{"compound": "4H-SiC", "space_group": "P63mc", "system": "Si on C's site next to Ti on Si's site, 4H polytype, charge +1, spin 1/2, on the quasi-cubic site of C and the quasi-cubic site of Si, about C3v symmetry, nucleus: Si with 4 C at 1.89 to 1.90 Å, 3.36 Å from the atom with the most spin", "method": "r2SCAN on HSE06 geometries", "remark": "the isotropic part lacks core polarization", "A_iso(²⁹Si) [MHz]": -15.6, "²⁹Si anisotropic hyperfine parameter b (with A∥ = a + 2b) [MHz]": -0.32}
{"compound": "gas-phase dissociation InCl(NEt2) → In(NEt2) + Cl", "method": "CCSD(T)//ωB97X-D3(BJ)", "remark": "not checked against measurements", "0 K bond dissociation energy [eV]": 2.31}
{"compound": "bare α-Al2O3(1-102)", "system": "ordered monolayer of the carboxylic acid C11H5F17O2 (R-COOH → RCOO* + H*, R = 1H,1H,2H,2H-perfluorodecyl, H* on a surface anion), 3.08 molecules per nm², 3 per cell", "method": "r2SCAN+rVV10 on rev-vdW-DF2 geometries", "remark": "not checked against measurements", "energy change per molecule on reaction of the gas with the uncoated surface (negative if energy is released) [eV]": -4.06}
{"compound": "α-cristobalite SiO2(101) with 4.9 single silanols per nm²", "system": "band of the Si-O stretch of OH bonded to Si (mixed with the bend of OH bonded to Si; motion of the slab's own bonds; 6 modes per cell) at the reacting site before the step O-H* + Mo(NtBu)2(NMe2)2 → O-Mo(NtBu)2(NMe2)* + HNMe2, 1.6 nm² cell", "method": "DFT-PBEsol", "remark": "not checked against measurements", "IR intensity per cell with the field normal to the surface [km/mol]": 390}
{"compound": "SiH2Cl2 adsorbed on Si-terminated TaSi2(10-12) precovered with 9.2 Cl per nm²", "system": "1.53 nm² cell", "method": "rev-vdW-DF2", "remark": "this method missed its lab check on clean surfaces; the surface itself rearranges; the layer rearranges into a lower form than its reference; it may split as it lands; an adsorbed state may be short-lived; may include a further rebuilding of the surface; the layer is metastable; it binds differently on the clean surface", "adsorption energy relative to that on the clean surface (positive = destabilized) [eV]": 0.57}
{"compound": "monoclinic HfO2", "space_group": "P21/c", "system": "N on O's site next to Zr on Hf's site, charge 0, spin 1/2, on the O site with 3 Hf at a mean 2.08 Å, about C1 symmetry, nucleus: Hf with 6 O at 2.06 to 2.26 Å and 1 N at 2.11 Å, 2.11 Å from the atom with the most spin", "method": "r2SCAN on HSE06 geometries", "remark": "this charge is never the stable one; the isotropic part lacks core polarization", "¹⁷⁷Hf isotropic hyperfine parameter a_iso [MHz]": -25.4, "axial part (A∥ − A_iso)/2 of the ¹⁷⁷Hf hyperfine tensor [MHz]": 1.55}
{"compound": "first intermediate in the aqueous cleavage of the Ge-O bond of Ge(OH)3-OSiH3 (a cluster model of SiGe's oxide) by OH⁻", "system": "6 further explicit waters, etchant at 1 mol/L, associative path; at this point: adduct", "method": "B3LYP-D4/C-PCM", "length of the Ge–O bond to the leaving group [angstrom]": 1.834}
{"compound": "H-covered GaN(0001)-2×2 with N adatoms", "system": "reaction Zn(C2H5)2(g) + H* → ZnC2H5* + C2H6(g) (exchange with a surface group; the molecule's C atom bonds to the surface group's H atom, and the rest of the molecule stays on the surface) at a surface N adatom, 1.05 nm² cell", "method": "transition-state theory on ωB97M-V//r2SCAN+rVV10", "remark": "not checked against measurements; a lower path may exist", "log10 r (r in s⁻¹ per free site), from the gas phase at 1 Torr and 700 °C": -2.8, "log10 r (r in s⁻¹ per free site), from the gas phase at 1 Torr and 900 °C": -1.9, "log10 r (r in s⁻¹ per free site), from the gas phase at 1 Torr and 1100 °C": -1.3, "base-10 logarithm of the rate constant (s⁻¹) at 700 °C, with the adsorbed state as the initial state": 5.2, "base-10 logarithm of the rate constant (s⁻¹) at 900 °C, with the adsorbed state as the initial state": 6.6, "base-10 logarithm of the rate constant (s⁻¹) at 1100 °C, with the adsorbed state as the initial state": 7.6}